{"compound": "zinc-blende AlAs", "space_group": "F-43m", "system": "Ru on Al's site", "method": "r2SCAN", "remark": "this charge state isn't settled", "nearest-neighbour Ru–As distance, charge state -1 [angstrom]": 2.41, "distance of the Ru atom from the lattice site, charge -1 [angstrom]": 0.01}
{"compound": "ordered In0.75Al0.25As", "space_group": "P-43m, No. 215", "system": "ruthenium replacing aluminum (RuAl), alloy with ordered site occupancies", "method": "r2SCAN+rVV10", "nearest-neighbour Ru–As distance, charge state +1 [angstrom]": 2.37, "distance of the Ru atom from the lattice site, charge +1 [angstrom]": 0.01, "nearest-neighbour Ru–As distance, charge state 0 [angstrom]": 2.38, "distance of the Ru atom from the lattice site, charge 0 [angstrom]": 0.10}